Simulation summary

compound & theory & remark & result \\
\hline
PdCu$_{3}$ on top of AlN(10$\bar{1}$0) & DFT (r2SCAN) & - & specific interface energy γ$_{i}$ 2.22 J m-2 \\
YZn on top of GaN(10$\bar{1}$0) & DFT (r2SCAN) & - & specific interface energy γ$_{i}$ -0.99 J m-2 \\
Ca$_{3}$PN(110) on Li$_{3}$Sb(110) & r2SCAN+rVV10 & - & ideal work of separation 0.92 J m-2; shortest interatomic distance across the interface 2.01 angstrom; interfacial dipole -1.87 eV \\
Fddd TiGe2(111) on Pnma LaScO3(111) & r2SCAN+rVV10 with HSE06 band edges & this method failed a lab check: a barrier's change between two metals on one substrate & n-type Schottky barrier height 2.69 eV; p-type Schottky barrier height 3.15 eV \\